Simulation summary

oxygen vacancy near the interface of silicon (001) with Si4O5N2, z = 0.6 Å into a-Si4O5N2 (z = 0 at interface 1), bonding neighbors: 2 Si
functional: HSE06
remark: one site in one model; this method missed its lab check
one third of the trace of the 29Si hyperfine tensor A, atom with the most spin, charge state +1: -755.9 MHz

a Si vacancy near the interface of pseudomorphic Si0.75Ge0.25 on Si(001), 4.8 Å into the Si0.75Ge0.25 from interface 1, at a site bonded to 4 Si
functional: HSE06
remark: one site in one model; the defect moves or rebonds away from this site; this method missed its lab check
one third of the trace of the 29Si hyperfine tensor A, atom with the most spin, charge state +1: -256.8 MHz

oxygen vacancy near the a-SiO2/a-InGaZnO4 interface, z = 4.1 Å into a-SiO2 (z = 0 at interface 1), bonding neighbors: 2 Si
functional: HSE06
remark: one site in one model; this method missed its lab check
one third of the trace of the 29Si hyperfine tensor A, atom with the most spin, charge state +1: -1280.2 MHz

near-interface V_Si in a SiO2/Si0.75Ge0.25(001) stack (Si0.75Ge0.25 strained to Si), d_int = 4.8 Å in Si0.75Ge0.25 (interface #2), 1NN shell: 1 Ge, 3 Si
functional: HSE06
remark: one site in one model; this method missed its lab check
one third of the trace of the 29Si hyperfine tensor A, atom with the most spin, charge state -1: -360.4 MHz

V_O centre in the near-interface region of the SiO2/4H-SiC(11-20) system, z = 0.6 Å into a-SiO2 (z = 0 at interface 1), bonding neighbors: 2 Si
functional: HSE06
remark: one site in one model; this method missed its lab check
one third of the trace of the 29Si hyperfine tensor A, atom with the most spin, charge state +1: -163.7 MHz

interstitial Hf near the monoclinic HfO2(001)/amorphous SiO2 interface, 1.1 Å deep in the amorphous SiO2 measured from interface #2, number of O bonds 5 for charge +4 e and 6 for charge -2 e
functional: HSE06
remark: one site in one model; the defect moves or rebonds away from this site; this method missed its lab check
one third of the trace of the 29Si hyperfine tensor A, atom with the most spin, charge state +3: -1416.2 MHz

a Si vacancy near the interface of SiO2 on Si(110), 6.7 Å into the Si from interface 1, at a site bonded to 4 Si
functional: HSE06
remark: one site in one model; this method missed its lab check
one third of the trace of the 29Si hyperfine tensor A, atom with the most spin, charge state +1: -234.0 MHz

V_O near the interfaces of SiO2 on polar-terminated GaN, 1.4 Å inside the a-SiO2 layer, measured from interface 2 with the N-face (000-1) of GaN, site bonded to 2 Si atoms
functional: HSE06
remark: one site in one model; this method missed its lab check
one third of the trace of the 29Si hyperfine tensor A, atom with the most spin, charge state +1: -628.4 MHz